Simulation summary

monoclinic HfO2 (P21/c), Mg on Hf's site next to Nb on Hf's site, charge -2, spin 1/2, about C1 symmetry, nucleus: Hf with 7 O at 2.06 to 2.27 Å, 3.28 Å from the atom with the most spin / HSE06 (remark: hardly checked against measurements for such a metal; the isotropic part lacks core polarization) / principal ¹⁷⁷Hf hyperfine value (smallest in size): 9.28 MHz / principal ¹⁷⁷Hf hyperfine value (middle in size): 9.66 MHz / principal ¹⁷⁷Hf hyperfine value (largest in size): 10.3 MHz